Computed values

According to B3LYP-D4/C-PCM, the second transition state in the aqueous cleavage of the Ge-N bond of Ge(OH)3-NH2 (a cluster model of the oxidised surface of a nitride of Ge) by HF with H3O⁺ (3 further explicit waters, etchant at 1 mol/L, its parts already together, associative path; at this point: Ge-N breaks) has a Ge–N_LG distance (LG: leaving group) of 2.925 Å and an imaginary-mode frequency ν_i (magnitude) of 160 cm^-1.
According to B3LYP-D4/C-PCM, the first intermediate in the aqueous cleavage of the Ge-N bond of Ge(OH)3-NHGe(OH)3 (a cluster model of the oxidised surface of a nitride of Ge) by water (3 further explicit waters, in pure water, associative path; at this point: adduct) has a Ge–N_LG distance (LG: leaving group) of 2.006 Å.
According to B3LYP-D4/C-PCM, the intermediate in the aqueous cleavage of the Ge-N bond of Ge(OH)3-NHGe(OH)3 (a cluster model of the oxidised surface of a nitride of Ge) by acid hydrolysis with H3O⁺ (3 further explicit waters, etchant at 1 mol/L, associative path; at this point: adduct) has a Ge–N_LG distance (LG: leaving group) of 2.036 Å.